{"compound": "gas-phase ion-pair formation e⁻ + Cu(acac)(C2H4) → Cu(acac)⁻ + C2H4⁺ + e⁻", "system": "acac: acetylacetonato", "method": "ωB97M-V//ωB97X-D3(BJ)", "remark": "not checked against measurements", "thermochemical onset at 0 K [eV]": 11.43}
{"compound": "dissociative electron attachment to gas-phase ZrF4(C2H4) producing ZrF4⁻ and C2H4", "method": "PBE0-D3(BJ)//ωB97X-D3(BJ)", "remark": "not checked against measurements", "thermochemical onset at 0 K [eV]": -0.25}
{"compound": "the gas-phase dissociative electron attachment e⁻ + Zr(NH2)2(NMe2)2 → Zr(NH2)2(NMe2)⁻ + NMe2", "method": "ωB97M-V//ωB97X-D3(BJ)", "remark": "not checked against measurements", "thermochemical onset at 0 K [eV]": 3.63}
{"compound": "the gas-phase dissociative ionization e⁻ + ClNO2 → NO2⁺ + Cl + 2 e⁻", "method": "PBE0-D3(BJ)//ωB97X-D3(BJ)", "remark": "not checked against measurements", "thermochemical onset at 0 K [eV]": 11.19}
{"compound": "the gas-phase dissociative ionization e⁻ + GaMe3(NHMe2) → GaMe3 + HNMe2⁺ + 2 e⁻", "method": "PBE0-D3(BJ)//ωB97X-D3(BJ)", "remark": "not checked against measurements", "thermochemical onset at 0 K [eV]": 8.87}
{"compound": "gas-phase DEA reaction WH2F4 + e⁻ → WHF4 + H⁻", "method": "PBE0-D3(BJ)//ωB97X-D3(BJ)", "remark": "not checked against measurements", "thermochemical onset at 0 K [eV]": 1.48}
{"compound": "dissociative electron attachment to gas-phase Si(SH)4 producing Si(SH)3⁻ and SH", "method": "ωB97M-V//ωB97X-D3(BJ)", "remark": "not checked against measurements", "thermochemical onset at 0 K [eV]": 1.38}
{"compound": "the gas-phase dissociative ionization e⁻ + Hmmp → mmp + H⁺ + 2 e⁻", "system": "parent molecule: 1-methoxy-2-methyl-2-propanol, mmp: 1-methoxy-2-methyl-2-propoxyl radical", "method": "PBE0-D3(BJ)//ωB97X-D3(BJ)", "thermochemical onset at 0 K [eV]": 17.95}
{"compound": "dissociative electron attachment to gas-phase GaH2I yielding GaH2⁻ + I", "method": "ωB97M-V//ωB97X-D3(BJ)", "remark": "not checked against measurements", "thermochemical onset at 0 K [eV]": 2.01}
{"compound": "the gas-phase dissociative ionization e⁻ + RhCp(CO)(NMe3) → Rh(CO)(NMe3)⁺ + Cp + 2 e⁻", "method": "PBE0-D3(BJ)//ωB97X-D3(BJ)", "remark": "not checked against measurements; a ground state's spin is unsure", "thermochemical onset at 0 K [eV]": 9.45}
{"compound": "gas-phase dissociative electron attachment e⁻ + Me2S2 → CH3SS + CH3⁻", "system": "parent molecule: dimethyl disulfide", "method": "CCSD(T)//ωB97X-D3(BJ)", "remark": "not checked against measurements", "thermochemical onset at 0 K [eV]": 2.41}
{"compound": "gas-phase dissociative electron attachment e⁻ + SiHMe(OEt) → SiMe(OEt)⁻ + H", "method": "r²SCAN-D4//ωB97X-D3(BJ)", "remark": "not checked against measurements", "thermochemical onset at 0 K [eV]": 2.19}
{"compound": "the gas-phase dissociative ionization e⁻ + BF3(SMe2) → BF2(SMe2) + F⁺ + 2 e⁻", "method": "B2GP-PLYP-D3(BJ)//ωB97X-D3(BJ)", "remark": "not checked against measurements", "thermochemical onset at 0 K [eV]": 24.52}
{"compound": "the gas-phase ion-pair formation e⁻ + SiFCl3 → SiFCl2⁺ + Cl⁻ + e⁻", "method": "PBE0-D3(BJ)//ωB97X-D3(BJ)", "remark": "not checked against measurements", "thermochemical onset at 0 K [eV]": 9.42}
{"compound": "gas-phase dissociative ionization e⁻ + AlMe2(NEtMe) → AlMe2⁺ + NEtMe + 2 e⁻", "method": "r²SCAN-D4//ωB97X-D3(BJ)", "remark": "not checked against measurements", "thermochemical onset at 0 K [eV]": 10.00}
{"compound": "O⁺ fragment ion production via e⁻ + WO2Br2 → WOBr2 + O⁺ + 2e⁻ in the gas phase", "method": "CCSD(T)//ωB97X-D3(BJ)", "remark": "not checked against measurements; a large triples correction; a ground state's spin is unsure", "thermochemical onset at 0 K [eV]": 20.57}
{"compound": "dissociative ionization channel e⁻ + GeH2(PH3)(g) → GeH2⁺(g, loosely bound fragments) + PH3(g) + 2 e⁻", "method": "r²SCAN-D4//ωB97X-D3(BJ)", "remark": "not checked against measurements", "thermochemical onset at 0 K [eV]": 9.94}
{"compound": "Cl⁻ formation from gaseous BClI2 by electron-induced ion-pair dissociation, leaving BI2⁺", "method": "r²SCAN-D4//ωB97X-D3(BJ)", "remark": "not checked against measurements", "thermochemical onset at 0 K [eV]": 8.14}
{"compound": "F⁺ fragment ion production via e⁻ + IrF2 → IrF + F⁺ + 2e⁻ in the gas phase", "method": "B2GP-PLYP-D3(BJ)//ωB97X-D3(BJ)", "remark": "not checked against measurements", "thermochemical onset at 0 K [eV]": 22.19}
{"compound": "the gas-phase dissociative electron attachment e⁻ + TaO(OH)2 → TaO(OH)⁻ + OH", "method": "ωB97M-V//ωB97X-D3(BJ)", "remark": "not checked against measurements", "thermochemical onset at 0 K [eV]": 4.32}
{"compound": "Br⁻ formation from gaseous GeBr4 by electron-induced ion-pair dissociation, leaving GeBr3⁺", "method": "B2GP-PLYP-D3(BJ)//ωB97X-D3(BJ)", "remark": "not checked against measurements", "thermochemical onset at 0 K [eV]": 7.89}
{"compound": "gas-phase dissociative ionization e⁻ + TaCl3(OMe) → TaCl3 + OCH3⁺ (rearranged) + 2 e⁻", "method": "r²SCAN-D4//ωB97X-D3(BJ)", "remark": "not checked against measurements; a ground state's spin is unsure", "thermochemical onset at 0 K [eV]": 11.86}
{"compound": "the gas-phase dissociative ionization e⁻ + AlMe3(SMe2) → AlMe2(SMe2)⁺ + CH3 + 2 e⁻", "method": "ωB97M-V//ωB97X-D3(BJ)", "remark": "not checked against measurements", "thermochemical onset at 0 K [eV]": 8.49}
{"compound": "the gas-phase dissociative ionization e⁻ + HfCl3(OH) → HfCl2(OH) + Cl⁺ + 2 e⁻", "method": "B2GP-PLYP-D3(BJ)//ωB97X-D3(BJ)", "remark": "not checked against measurements", "thermochemical onset at 0 K [eV]": 18.18}